Simulation summary

We ran DFT-PBEsol on Zn4As2IBr in I-4, no. 82 (under biaxial strain of -0.8% in the (100) plane) and found that its lowest q = 0 optical phonon frequency ν_opt (minus sign if imaginary) is 37.55 cm⁻¹.
We ran DFT-HSE06 on Ta3CN2 in Amm2, no. 38 and found that its calculated energy band gap is 0.00 eV.
When SrHfF6 in Fm-3m, no. 225 (input cell with Fm-3m symmetry) is calculated with r2SCAN+D3(BJ)-ATM, the calculated smallest direct gap is 8.064 eV.
When NbSe (niobium monoselenide) in P-6m2, no. 187 (using the NbS cell parameters) is calculated with DFT-HSE06, the calculated energy band gap is 0.00 eV.
When TiRhAl in P63/mmc, no. 194 is calculated with HISS, the calculated energy band gap is 0.00 eV.
We ran DFT (LDA) on CoBiS in Pmn21 (remark: without LO-TO splitting) and found that its highest Γ-point phonon frequency is 354 cm⁻¹.
When LiZn2AlSe4 in I-4, no. 82 is calculated with DFT-PBEsol, the calculated energy band gap is 1.95 eV.
When Zn4SSe2Te in P3m1, no. 156 is calculated with DFT-PBEsol, the hole eff. mass (directional harmonic avg.) is 0.254 m₀, the modulus of rigidity (Hill average) is 27.58 GPa, the Hill-averaged Young's modulus is 72.10 GPa, the elastic constant C11 is 100.9 GPa and the elastic constant C12 is 45.90 GPa.